Calculated properties

| crystal | symmetry | case | theory | result |
|---|---|---|---|---|
| monoclinic Li$_3$Fe$_5$O$_8$ | C2/m | start: HSE06 | spin-polarised G0W0 from HSE06 | HSE06+G0W0 offset of the lowest empty d level above the conduction band minimum 0.00 eV |
| tetragonal TmPaO$_4$ | P4/mmm | - | r²SCAN | E$_f$ -4.06 eV per atom |
| tetragonal YRhPdP$_2$ | I-4m2 | - | r²SCAN | modulus of elasticity in shear 35 GPa; Young's modulus (Y) 97 GPa |
| orthorhombic Li$_3$Y$_5$W$_2$B$_{20}$ | Cmmm | - | r²SCAN | E$_f$ -0.52 eV per atom |
| V3HO3 | Pm-3m | - | PBE | crystal density 5.48 g/cc; energy above the convex hull of competing phases -48 meV per atom; cohesion energy 5.73 eV per atom; DOS at E$_F$ 0.53 per eV per atom |
| monoclinic Li$_2$Sn$_3$O$_7$ | C2/m | - | r²SCAN | optical dielectric constant calculated with r2SCAN 3.54 |
| trigonal NaLuHgF$_6$ | P-3 | - | PBE0 | volume 12.2 Å^3/atom |
| tetragonal CsFeWCl$_7$ | P4$_2$/mmc | - | r²SCAN+rVV10 | net magnetic moment μ 0.00 μB/atom |
| MgTlBi | P4/nmm | - | r²SCAN+rVV10 | crystal density 7.97 g/cc; cohesion energy 2.43 eV per atom |
| cubic LuInF$_6$ | Fm-3m | - | PBE0 | E$_f$ -3.46 eV per atom |
| monoclinic SiAsH$_6$I | Cm | - | r²SCAN+D4 | volume 18.9 Å^3/atom |
| Ir2MnAl | R-3m | - | r²SCAN | net magnetic moment μ 0.00 μB/atom |